Within PBEsol, Ca2TiS2Se2 (I4/mmm) is found to have a volume of 22.5 Å³ per atom.